First-principles data

detailed balance with unit sticking on optB88-vdW//rev-vdW-DF2 gives N(CH3)3 adsorbed on the Al-terminated Al3Ta(110) surface (remark: the same calculation in rev-vdW-DF2 missed its lab check on binding energies) a log10 of the desorption rate constant in s⁻¹ (200 °C) of 5.6, a log10 of the desorption rate constant in s⁻¹ (300 °C) of 7.4 and a log10 of the desorption rate constant in s⁻¹ (400 °C) of 8.7.
detailed balance with unit sticking on RPBE//rev-vdW-DF2 gives MoI3 adsorbed on Si-terminated hexagonal MoSi2(10-11) (remark: the same calculation in rev-vdW-DF2 missed its lab check on binding energies; the surface itself rearranges; some starts fell apart, so it may be short-lived) a log10 of the desorption rate constant in s⁻¹ (200 °C) of -7.8, a log10 of the desorption rate constant in s⁻¹ (300 °C) of -3.2 and a log10 of the desorption rate constant in s⁻¹ (400 °C) of 0.0.
detailed balance with unit sticking on rev-vdW-DF2 predicts that SiH3N(CH3)2 on Mo(321) (remark: this method missed its lab check on binding energies; some starts fell apart, so it may be short-lived) has a log10 of the desorption rate constant in s⁻¹ (200 °C) of -13.0, a log10 of the desorption rate constant in s⁻¹ (300 °C) of -7.4 and a log10 of the desorption rate constant in s⁻¹ (400 °C) of -3.5.
detailed balance with unit sticking on optB88-vdW//rev-vdW-DF2 predicts that CH3CH2CH3 adsorbed on W(110) (remark: the same calculation in rev-vdW-DF2 missed its lab check on binding energies) has a log10 of the desorption rate constant in s⁻¹ (200 °C) of 10.8, a log10 of the desorption rate constant in s⁻¹ (300 °C) of 11.5 and a log10 of the desorption rate constant in s⁻¹ (400 °C) of 12.0.
detailed balance with unit sticking on optB88-vdW//rev-vdW-DF2 predicts that Al(N(CH3)2)F2 adsorbed at the Al/Co-terminated (110) face of CoAl (remark: the same calculation in rev-vdW-DF2 missed its lab check on binding energies) has a log10 of the desorption rate constant in s⁻¹ (200 °C) of -5.6, a log10 of the desorption rate constant in s⁻¹ (300 °C) of -1.5 and a log10 of the desorption rate constant in s⁻¹ (400 °C) of 1.4.
detailed balance with unit sticking on rev-vdW-DF2 predicts that SiCl4 adsorbed on the Si-terminated NiSi2(111) surface (remark: this method missed its lab check on binding energies) has a log10 of the desorption rate constant in s⁻¹ (200 °C) of 12.0, a log10 of the desorption rate constant in s⁻¹ (300 °C) of 12.6 and a log10 of the desorption rate constant in s⁻¹ (400 °C) of 12.9.
detailed balance with unit sticking on optB88-vdW//rev-vdW-DF2 gives Si2Cl6 adsorbed on Si-terminated Mo3Si(110) (remark: the same calculation in rev-vdW-DF2 missed its lab check on binding energies) a log10 of the desorption rate constant in s⁻¹ (200 °C) of 10.0, a log10 of the desorption rate constant in s⁻¹ (300 °C) of 11.2 and a log10 of the desorption rate constant in s⁻¹ (400 °C) of 12.0.
detailed balance with unit sticking on RPBE//rev-vdW-DF2 gives Al(CH3)Cl2 adsorbed on Al/Ni-terminated NiAl(110) (remark: the same calculation in rev-vdW-DF2 missed its lab check on binding energies) a log10 of the desorption rate constant in s⁻¹ (200 °C) of 11.2, a log10 of the desorption rate constant in s⁻¹ (300 °C) of 12.1 and a log10 of the desorption rate constant in s⁻¹ (400 °C) of 12.8.
detailed balance with unit sticking on optB88-vdW//rev-vdW-DF2 gives AlI adsorbed on Al/Ir-terminated IrAl(110) (remark: the same calculation in rev-vdW-DF2 missed its lab check on binding energies) a log10 of the desorption rate constant in s⁻¹ (200 °C) of -18.2, a log10 of the desorption rate constant in s⁻¹ (300 °C) of -12.2 and a log10 of the desorption rate constant in s⁻¹ (400 °C) of -8.0.
detailed balance with unit sticking on RPBE//rev-vdW-DF2 gives ZnF2 on Rh(111) (remark: the same calculation in rev-vdW-DF2 missed its lab check on binding energies; some starts fell apart, so it may be short-lived) a log10 of the desorption rate constant in s⁻¹ (200 °C) of 7.9, a log10 of the desorption rate constant in s⁻¹ (300 °C) of 9.1 and a log10 of the desorption rate constant in s⁻¹ (400 °C) of 9.8.
detailed balance with unit sticking on optB88-vdW//rev-vdW-DF2 predicts that NH3 adsorbed on the Si-terminated CoSi2(111) surface (remark: the same calculation in rev-vdW-DF2 missed its lab check on binding energies) has a log10 of the desorption rate constant in s⁻¹ (200 °C) of 7.6, a log10 of the desorption rate constant in s⁻¹ (300 °C) of 8.9 and a log10 of the desorption rate constant in s⁻¹ (400 °C) of 9.8.
detailed balance with unit sticking on r2SCAN+rVV10//rev-vdW-DF2 gives cyclo[C(CH2)CHCHCHCH](ads) on Ru(0001) (remark: the same calculation in rev-vdW-DF2 missed its lab check on binding energies) a log10 of the desorption rate constant in s⁻¹ (200 °C) of -26.6, a log10 of the desorption rate constant in s⁻¹ (300 °C) of -18.7 and a log10 of the desorption rate constant in s⁻¹ (400 °C) of -13.3.
detailed balance with unit sticking on rev-vdW-DF2 gives CH2CHCCH/IrSi(011), Si-terminated, axes b < a < c (remark: this method missed its lab check on binding energies) a log10 of the desorption rate constant in s⁻¹ (200 °C) of -9.9, a log10 of the desorption rate constant in s⁻¹ (300 °C) of -4.7 and a log10 of the desorption rate constant in s⁻¹ (400 °C) of -1.1.
detailed balance with unit sticking on r2SCAN+rVV10//rev-vdW-DF2 gives chd adsorbed on Al-terminated RuAl(100) (chd: 1,3-cyclohexadiene) (remark: the same calculation in rev-vdW-DF2 missed its lab check on binding energies) a log10 of the desorption rate constant in s⁻¹ (200 °C) of 0.6, a log10 of the desorption rate constant in s⁻¹ (300 °C) of 3.7 and a log10 of the desorption rate constant in s⁻¹ (400 °C) of 5.8.
detailed balance with unit sticking on r2SCAN+rVV10//rev-vdW-DF2 predicts that HCl adsorbed on Si/Ti-terminated Ti5Si3(0001) (remark: the same calculation in rev-vdW-DF2 missed its lab check on binding energies; run without spin, with rev-vdW-DF2's change with spin added; the program warned about an electronic state) has a log10 of the desorption rate constant in s⁻¹ (200 °C) of 9.2, a log10 of the desorption rate constant in s⁻¹ (300 °C) of 10.1 and a log10 of the desorption rate constant in s⁻¹ (400 °C) of 10.6.
detailed balance with unit sticking on optB88-vdW//rev-vdW-DF2 predicts that SiI3OC(CH3)(CHC(CH3)(O)) adsorption on Ni/Si-terminated NiSi(111) (remark: the same calculation in rev-vdW-DF2 missed its lab check on binding energies; a lower, chelated state may have been missed) has a log10 of the desorption rate constant in s⁻¹ (200 °C) of -6.3, a log10 of the desorption rate constant in s⁻¹ (300 °C) of -1.8 and a log10 of the desorption rate constant in s⁻¹ (400 °C) of 1.4.
detailed balance with unit sticking on optB88-vdW//rev-vdW-DF2 gives O2 adsorbed on Si-terminated ZrSi2(021) (axes c < a < b) (remark: the same calculation in rev-vdW-DF2 missed its lab check on binding energies; some starts fell apart, so it may be short-lived) a log10 of the desorption rate constant in s⁻¹ (200 °C) of -14.9, a log10 of the desorption rate constant in s⁻¹ (300 °C) of -9.5 and a log10 of the desorption rate constant in s⁻¹ (400 °C) of -5.7.
detailed balance with unit sticking on rev-vdW-DF2 gives CO2 adsorbed on the Al-terminated Al3Ti(110) surface (remark: this method missed its lab check on binding energies) a log10 of the desorption rate constant in s⁻¹ (200 °C) of 7.6, a log10 of the desorption rate constant in s⁻¹ (300 °C) of 9.1 and a log10 of the desorption rate constant in s⁻¹ (400 °C) of 10.1.
detailed balance with unit sticking on rev-vdW-DF2 predicts that CH3CH2NHCH3 on Ir(111) (remark: this method missed its lab check on binding energies) has a log10 of the desorption rate constant in s⁻¹ (200 °C) of 1.9, a log10 of the desorption rate constant in s⁻¹ (300 °C) of 4.6 and a log10 of the desorption rate constant in s⁻¹ (400 °C) of 6.5.
detailed balance with unit sticking on RPBE//rev-vdW-DF2 predicts that TiCl3* on TiSi2(131) (C54 phase, Si/Ti termination, cell with a < b < c) (remark: the same calculation in rev-vdW-DF2 missed its lab check on binding energies) has a log10 of the desorption rate constant in s⁻¹ (200 °C) of -14.9, a log10 of the desorption rate constant in s⁻¹ (300 °C) of -9.2 and a log10 of the desorption rate constant in s⁻¹ (400 °C) of -5.3.
detailed balance with unit sticking on rev-vdW-DF2 predicts that N2 on Si-terminated TiSi(210) (b < c < a setting) (remark: this method missed its lab check on binding energies) has a log10 of the desorption rate constant in s⁻¹ (200 °C) of 8.3, a log10 of the desorption rate constant in s⁻¹ (300 °C) of 9.4 and a log10 of the desorption rate constant in s⁻¹ (400 °C) of 10.2.
detailed balance with unit sticking on optB88-vdW//rev-vdW-DF2 predicts that SiH3N(CH3)2 on Si-terminated MnP-type RhSi(011), axes b < a < c (remark: the same calculation in rev-vdW-DF2 missed its lab check on binding energies; some starts fell apart, so it may be short-lived) has a log10 of the desorption rate constant in s⁻¹ (200 °C) of 1.1, a log10 of the desorption rate constant in s⁻¹ (300 °C) of 4.1 and a log10 of the desorption rate constant in s⁻¹ (400 °C) of 6.2.
detailed balance with unit sticking on optB88-vdW//rev-vdW-DF2 gives CH2CCH2 adsorbed on Cu(111) (remark: the same calculation in rev-vdW-DF2 missed its lab check on binding energies) a log10 of the desorption rate constant in s⁻¹ (200 °C) of 11.3, a log10 of the desorption rate constant in s⁻¹ (300 °C) of 12.2 and a log10 of the desorption rate constant in s⁻¹ (400 °C) of 12.9.
detailed balance with unit sticking on rev-vdW-DF2 gives AlF2I adsorbed on Al/Rh-terminated RhAl(110) (remark: this method missed its lab check on binding energies; a pose with a barely broken bond is lower; some starts fell apart, so it may be short-lived) a log10 of the desorption rate constant in s⁻¹ (200 °C) of -3.2, a log10 of the desorption rate constant in s⁻¹ (300 °C) of 0.4 and a log10 of the desorption rate constant in s⁻¹ (400 °C) of 2.9.
detailed balance with unit sticking on rev-vdW-DF2 predicts that cyclo[CH2CH2CH2CH2CH2] adsorbed on N-terminated ε-TaN(10-11) (remark: this method missed its lab check on binding energies) has a log10 of the desorption rate constant in s⁻¹ (200 °C) of 8.7, a log10 of the desorption rate constant in s⁻¹ (300 °C) of 10.0 and a log10 of the desorption rate constant in s⁻¹ (400 °C) of 10.9.
detailed balance with unit sticking on r2SCAN+rVV10//rev-vdW-DF2 predicts that SiH3CH3 on Ni-terminated delta-Ni2Si(100) (axes b < a < c) (remark: the same calculation in rev-vdW-DF2 missed its lab check on binding energies) has a log10 of the desorption rate constant in s⁻¹ (200 °C) of -5.6, a log10 of the desorption rate constant in s⁻¹ (300 °C) of -1.8 and a log10 of the desorption rate constant in s⁻¹ (400 °C) of 0.9.
detailed balance with unit sticking on RPBE//rev-vdW-DF2 predicts that C2H2 on Pt(111) (remark: the same calculation in rev-vdW-DF2 missed its lab check on binding energies) has a log10 of the desorption rate constant in s⁻¹ (200 °C) of -2.5, a log10 of the desorption rate constant in s⁻¹ (300 °C) of 0.9 and a log10 of the desorption rate constant in s⁻¹ (400 °C) of 3.3.
detailed balance with unit sticking on rev-vdW-DF2 predicts that CH2NH on Ni(111) (remark: this method missed its lab check on binding energies) has a log10 of the desorption rate constant in s⁻¹ (200 °C) of 3.6, a log10 of the desorption rate constant in s⁻¹ (300 °C) of 6.0 and a log10 of the desorption rate constant in s⁻¹ (400 °C) of 7.7.
detailed balance with unit sticking on RPBE//rev-vdW-DF2 gives CuI adsorbed on Al-terminated θ-CuAl2(001) (remark: the same calculation in rev-vdW-DF2 missed its lab check on binding energies) a log10 of the desorption rate constant in s⁻¹ (200 °C) of -10.5, a log10 of the desorption rate constant in s⁻¹ (300 °C) of -5.9 and a log10 of the desorption rate constant in s⁻¹ (400 °C) of -2.7.
detailed balance with unit sticking on rev-vdW-DF2 predicts that RuO2 adsorption on Ru/Si-terminated CsCl-type RuSi(110) (remark: this method missed its lab check on binding energies; the surface itself rearranges) has a log10 of the desorption rate constant in s⁻¹ (200 °C) of -33.7, a log10 of the desorption rate constant in s⁻¹ (300 °C) of -24.7 and a log10 of the desorption rate constant in s⁻¹ (400 °C) of -18.4.
detailed balance with unit sticking on rev-vdW-DF2 predicts that AlH2(CH3) adsorbed on the Al/Sc termination of Al3Sc(111) (remark: this method missed its lab check on binding energies; some starts fell apart, so it may be short-lived) has a log10 of the desorption rate constant in s⁻¹ (200 °C) of -3.6, a log10 of the desorption rate constant in s⁻¹ (300 °C) of 0.0 and a log10 of the desorption rate constant in s⁻¹ (400 °C) of 2.4.
detailed balance with unit sticking on RPBE//rev-vdW-DF2 predicts that WOF2 surface species on an WSi2(112) slab (tetragonal, Si-terminated) (remark: the same calculation in rev-vdW-DF2 missed its lab check on binding energies; some starts fell apart, so it may be short-lived) has a log10 of the desorption rate constant in s⁻¹ (200 °C) of -6.5, a log10 of the desorption rate constant in s⁻¹ (300 °C) of -2.2 and a log10 of the desorption rate constant in s⁻¹ (400 °C) of 0.7.